Simulation summary

CsKPt₃Se₄ in Fmm2 by BEEF-vdW (remark: doubtful) → electron effective mass m* 0.78 m0
VWPt₆ in P6̄m2 by vdW-DF → cell volume per atom 15.9 Å^3/atom